First-principles data

amorphous SiO₂ with 4.1 OH per 100 Å² of surface, reaction O-H* + Ru(tmm)(CO)3 → O-Ru(CO)3(tmm·H)* (Ru(tmm)(CO)3 = tricarbonyl(trimethylenemethane)ruthenium) at a full inhibitor layer of (dimethylamino)trimethylsilane (bound by SiMe3(NMe2) + H* → SiC3H9* + C2H7N; 2.8 per nm²), 1.45 nm² cell, gas at 10 Pa by transition-state theory on ωB97M-V//r²SCAN+rVV10 (remark: not checked against measurements; an unconfirmed saddle; one patch of a glass that a learned potential made; the product can fall back, so it assumes a further step that takes 1 s; the slab has a lower form; with estimated vibrations) → base-10 logarithm of the per-site net rate in s⁻¹ at 150 °C, assuming no competing reactions -30.1, base-10 logarithm of the per-site net rate in s⁻¹ at 250 °C, assuming no competing reactions -27.1, base-10 logarithm of the per-site net rate in s⁻¹ at 350 °C, assuming no competing reactions -25.0
a-Si₃N₄ with an areal density of 4.3 per nm² for NH₂ and 4.3 per nm² for NH, reaction Mo(PhEt)2 → Mo(PhEt)* + PhEt (Mo(PhEt)2 = bis(ethylbenzene)molybdenum) at a full inhibitor layer of acetic acid (bound by AcOH + NH2* → C2H3O2* + NH3; 4.3 per nm²), less one molecule per cell,, 1.16 nm² cell, gas at 10 Pa by transition-state theory on optB88-vdW//r²SCAN+rVV10 (remark: not checked against measurements; from a constrained structure, not a true saddle; its edge-sharing tetrahedra may be unusually reactive; one patch of a glass that a learned potential made; other bonds change too; the slab has a lower form; the true top may be higher; with estimated vibrations) → base-10 logarithm of the per-site net rate in s⁻¹ at 150 °C, assuming no competing reactions -12.9, base-10 logarithm of the per-site net rate in s⁻¹ at 250 °C, assuming no competing reactions -10.7, base-10 logarithm of the per-site net rate in s⁻¹ at 350 °C, assuming no competing reactions -9.5
bare W(110) surface, reaction MoCp2H2 → MoH(C5H5)2* + H* (MoCp2H2 = bis(cyclopentadienyl)dihydridomolybdenum) at a full inhibitor layer of butanethiol (bound by BuSH → C4H9* + S* + ½ H2; 2.7 per nm²), less one molecule per cell,, 1.48 nm² cell, gas at 10 Pa by transition-state theory on optB88-vdW//r²SCAN+rVV10 (remark: not checked against measurements; assumes that the H is carried off; its electronic state is in doubt; the inhibitors move aside, over an unknown barrier; with estimated vibrations) → base-10 logarithm of the per-site net rate in s⁻¹ at 150 °C, assuming no competing reactions 4.2, base-10 logarithm of the per-site net rate in s⁻¹ at 250 °C, assuming no competing reactions 4.2, base-10 logarithm of the per-site net rate in s⁻¹ at 350 °C, assuming no competing reactions 4.1
amorphous HfO₂ with 6.7 OH per 100 Å² of surface, reaction SiH4 → SiH3* + H*, 1.19 nm² cell, gas at 10 Pa by transition-state theory on rev-vdW-DF2//r²SCAN+rVV10 (remark: this method missed its lab check on sticking probabilities; a higher saddle may lie on the way; one patch of a glass that a learned potential made; other bonds change too; the product can fall back, so it assumes a further step that takes 1 s; the saddle covers only part of the step; with estimated vibrations) → base-10 logarithm of the per-site net rate in s⁻¹ at 150 °C, assuming no competing reactions -17.9, base-10 logarithm of the per-site net rate in s⁻¹ at 250 °C, assuming no competing reactions -16.9, base-10 logarithm of the per-site net rate in s⁻¹ at 350 °C, assuming no competing reactions -16.2, base-10 logarithm of the per-site net rate in s⁻¹ at 450 °C, assuming no competing reactions -15.7
amorphous Al₂O₃ with 7.2 OH per 100 Å² of surface, reaction O-[C3H9Si]* + Hf(NMe2)4 → O-Hf(NMe2)3* + [C3H9Si]NMe2 (Hf(NMe2)4 = tetrakis(dimethylamido)hafnium) at a full inhibitor layer of (dimethylamino)trimethylsilane (bound by SiMe3(NMe2) + H* → SiC3H9* + C2H7N; 2.7 per nm²), 1.11 nm² cell, gas at 10 Pa by transition-state theory on HSE06-D3(BJ)//r²SCAN+rVV10 (remark: not checked against measurements; from a constrained structure, not a true saddle; one patch of a glass that a learned potential made; the slab has a lower form; the true top may be higher; with estimated vibrations) → base-10 logarithm of the per-site net rate in s⁻¹ at 150 °C, assuming no competing reactions -25.7, base-10 logarithm of the per-site net rate in s⁻¹ at 250 °C, assuming no competing reactions -21.9, base-10 logarithm of the per-site net rate in s⁻¹ at 350 °C, assuming no competing reactions -19.2
bare Ru(0001) surface, reaction Hf(NMe2)4 → Hf(NMe2)3* + NMe2* (Hf(NMe2)4 = tetrakis(dimethylamido)hafnium) at a full inhibitor layer of trimethylamine (bound by NMe3 → C3H8N* + ½ H2; 3.2 per nm²), less one molecule per cell,, 1.57 nm² cell, gas at 10 Pa by transition-state theory on optB88-vdW//r²SCAN+rVV10 (remark: not checked against measurements; from a constrained structure, not a true saddle; the inhibitors move aside, over an unknown barrier; the product can fall back, so it assumes a further step that takes 1 s; with estimated vibrations) → base-10 logarithm of the per-site net rate in s⁻¹ at 150 °C, assuming no competing reactions -13.2, base-10 logarithm of the per-site net rate in s⁻¹ at 250 °C, assuming no competing reactions -14.5, base-10 logarithm of the per-site net rate in s⁻¹ at 350 °C, assuming no competing reactions -15.3